Calculated properties

crystal & system & method & remark & result \\
\hline
the reaction NH3* → NH2* + H* on Ru(0001) precovered with 1.3 dmbd per nm² & 1.59 nm² cell, dmbd: 2,3-dimethylbutadiene & harmonic transition-state theory on RPBE//rev-vdW-DF2 & any barrier to entering the layer is left out & log10(s_r) at 300 °C, with s_r the reactive sticking coefficient without blocking by the layer -8.8 \\
reaction Rh(acac)3* → Rh(acac)2* + acac* on Rh(111) precovered with 2.5 CH3 per nm² & 1.57 nm² cell, acac: acetylacetonate & harmonic transition-state theory on optB88-vdW//rev-vdW-DF2 & the same calculation in rev-vdW-DF2 missed its lab check on clean surfaces' barriers; the layer rearranges into a higher form than its reference, and a lower one may exist; the search may have missed a lower arrangement of the layer; any barrier to entering the layer is left out; DFT didn't follow the whole path; the saddle is mainly another motion than the bond's breaking; may be too fast, as any rise to the separated fragments isn't counted & log10(s_r) at 300 °C, with s_r the reactive sticking coefficient without blocking by the layer 0.0 \\
CH3CH2OH* dissociation to CH2CH2OH* + H* on Br/Mo(110) with 5.3 Br atoms/nm² & slab cell with a surface area of 1.12 nm² & harmonic transition-state theory on r2SCAN+rVV10//rev-vdW-DF2 & the same calculation in rev-vdW-DF2 missed its lab check on clean surfaces' barriers; any barrier to entering the layer is left out & log10(s_r) at 300 °C, with s_r the reactive sticking coefficient without blocking by the layer -5.3 \\
the reaction AlH(CH3)2* → AlH(CH3)* + CH3* on Al-terminated RuAl(100) precovered with 22.3 Ru per nm² & 1.07 nm² cell & harmonic transition-state theory on RPBE//rev-vdW-DF2 & the barrier may be far too high, as the path may not begin at the reactant's lowest pose; the program warned about an electronic state; the layer is metastable; may be too fast, as any rise to the separated fragments isn't counted; further bonds break past the saddle & log₁₀ of the surface reaction probability per collision from the gas phase at 300 °C 0.0 \\
the reaction CH3CH(CH3)OH* → CH3CH(CH3)O* + H* on Ir(111) precovered with 11.6 F per nm² & 1.03 nm² cell & harmonic transition-state theory on optB88-vdW//rev-vdW-DF2 & the same calculation in rev-vdW-DF2 missed its lab check on clean surfaces' barriers; any barrier to entering the layer is left out; may be too fast, as any rise to the separated fragments isn't counted & log10(s_r) at 300 °C, with s_r the reactive sticking coefficient without blocking by the layer 0.0 \\
the reaction Cu(acac)2* → Cu(CH3C(O)CHC(CH2)O)(acac)* + H* on Al-terminated θ-CuAl2(001) precovered with 2.7 C2H5 per nm² & 1.83 nm² cell, acac: acetylacetonate & harmonic transition-state theory on r2SCAN+rVV10//rev-vdW-DF2 & the same calculation in rev-vdW-DF2 missed its lab check on clean surfaces' barriers; the surface itself rearranges; may be too fast, as any rise to the separated fragments isn't counted & log10(s_r) at 300 °C, with s_r the reactive sticking coefficient without blocking by the layer 0.0 \\
reaction Ni(acac)2* → Ni(acac)* + acac* on Al/Ni-terminated NiAl(110) precovered with 12.2 Al per nm² & 1.64 nm² cell, acac: acetylacetonate & harmonic transition-state theory on RPBE//rev-vdW-DF2 & the barrier may be far too high, as the path may not begin at the reactant's lowest pose; the saddle has no imaginary mode on a rigid slab; the saddle is mainly another motion than the bond's breaking; may be too fast, as any rise to the separated fragments isn't counted & log₁₀ of the surface reaction probability per collision from the gas phase at 300 °C -8.0 \\
H loss from adsorbed SiHCl3 to give SiCl3* and H* on the Ni/Si termination of NiSi(111) in the presence of preadsorbed Si (2.6 atoms nm⁻²) & slab cell with a surface area of 1.16 nm² & harmonic transition-state theory on RPBE//rev-vdW-DF2 & may be too fast, as any rise to the separated fragments isn't counted & log₁₀ of the surface reaction probability per collision from the gas phase at 300 °C -12.8 \\
reaction NbCp(CO)4* → Nb(cyclo[CCHCHCHCH])(CO)4* + H* on Si-terminated NbSi2(10-12) precovered with 15.6 Nb per nm² & slab cell with a surface area of 2.05 nm² & harmonic transition-state theory on optB88-vdW//rev-vdW-DF2 & the same calculation in rev-vdW-DF2 missed its lab check on clean surfaces' barriers; the barrier may be too high, as the path starts above the reactants' lowest state; may be too fast, as any rise to the separated fragments isn't counted & log₁₀ of the surface reaction probability per collision from the gas phase at 300 °C 0.0 \\
SiCl2I2* dissociation to SiClI2* + Cl* on Si-terminated PtSi(011) (cell axes ordered b < a < c) & - & harmonic transition-state theory on optB88-vdW//rev-vdW-DF2 & the same calculation in rev-vdW-DF2 missed its lab check on barriers; further bonds break past the saddle & log₁₀ of the surface reaction probability per collision from the gas phase at 300 °C -1.2 \\
SiHI3* → SiI3* + H* on C49 TiSi2(021) (Si-terminated, a < c < b setting) & - & harmonic transition-state theory on RPBE//rev-vdW-DF2 & - & log₁₀ of the surface reaction probability per collision from the gas phase at 300 °C -9.6 \\
decomposition of surface-bound SiH2I2 to surface-bound SiHI2 and hydrogen adatom on Cu(111) & - & harmonic transition-state theory on optB88-vdW//rev-vdW-DF2 & the same calculation in rev-vdW-DF2 missed its lab check on barriers; the barrier may be far too high, as the path may not begin at the reactant's lowest pose; it probably has a faster way to split; only an estimate, as no saddle converged; a reactant or product has no intact minimum & log₁₀ of the surface reaction probability per collision from the gas phase at 300 °C 0.0 \\